Calculated properties

At the DFT-r2SCAN level, Ta2NbGa (P4/mmm, no. 123) shows a ratio of absorption cross-section to particle volume for a small sphere suspended in water at wavelengths of 400 to 700 nm of 10 μm²/μm³ and a ratio of absorption cross-section to particle volume for a small sphere suspended in water at wavelengths of 700 to 1350 nm of 3.7 μm²/μm³.
At the DFT-r2SCAN level, CaAu4Sb (F-43m) shows a ratio of absorption cross-section to particle volume for a small sphere suspended in water at wavelengths of 400 to 700 nm of 12 μm²/μm³ and a ratio of absorption cross-section to particle volume for a small sphere suspended in water at wavelengths of 700 to 1350 nm of 3.7 μm²/μm³.
According to DFT-r2SCAN, Ni8SiB2 (C2/m, no. 12) has a ratio of absorption cross-section to particle volume for a small sphere suspended in water at wavelengths of 400 to 700 nm of 21 μm²/μm³ and a ratio of absorption cross-section to particle volume for a small sphere suspended in water at wavelengths of 700 to 1350 nm of 4.5 μm²/μm³.
According to DFT-r2SCAN, Ba2RuPtGa6 (R-3m, no. 166) has a ratio of absorption cross-section to particle volume for a small sphere suspended in water at wavelengths of 400 to 700 nm of 14 μm²/μm³ and a ratio of absorption cross-section to particle volume for a small sphere suspended in water at wavelengths of 700 to 1350 nm of 5.9 μm²/μm³.
According to DFT-r2SCAN, Sr2Pt4Si2As (I-4m2, no. 119) has a ratio of absorption cross-section to particle volume for a small sphere suspended in water at wavelengths of 400 to 700 nm of 21 μm²/μm³ and a ratio of absorption cross-section to particle volume for a small sphere suspended in water at wavelengths of 700 to 1350 nm of 6.5 μm²/μm³.
At the DFT-r2SCAN level, FeCo (Cmmm) shows a ratio of absorption cross-section to particle volume for a small sphere suspended in water at wavelengths of 400 to 700 nm of 15 μm²/μm³ and a ratio of absorption cross-section to particle volume for a small sphere suspended in water at wavelengths of 700 to 1350 nm of 6.2 μm²/μm³.
At the DFT-r2SCAN level, Ca2LaAlO (P4/mmm, no. 123) shows a ratio of absorption cross-section to particle volume for a small sphere suspended in water at wavelengths of 400 to 700 nm of 21 μm²/μm³ and a ratio of absorption cross-section to particle volume for a small sphere suspended in water at wavelengths of 700 to 1350 nm of 5.9 μm²/μm³.
At the DFT-r2SCAN level, SrRhPdP2 (I-4m2) shows a ratio of absorption cross-section to particle volume for a small sphere suspended in water at wavelengths of 400 to 700 nm of 19 μm²/μm³ and a ratio of absorption cross-section to particle volume for a small sphere suspended in water at wavelengths of 700 to 1350 nm of 6.6 μm²/μm³.